[r2SCAN meta-GGA] Tl3OAt(11-20) slab (space group No. 194), thickness t = 10.8 Å: electron affinity = 3.16 eV